Computed values

Crystal	Symmetry	Case	Functional	Result
Al₃Ag	Pm3̄m	(111) slab, 4.7 Å thick	WC	theoretical bandgap energy 0.00 eV
BaSrHf2O6	I-42m	-	DFT-PBEsol	lowest zone-centre optic mode frequency (negative when imaginary) 22.15 cm⁻¹; direction-averaged optical dielectric constant 4.593; mean long-wavelength refractive index 2.143; birefringence (n_e − n_o) 0.023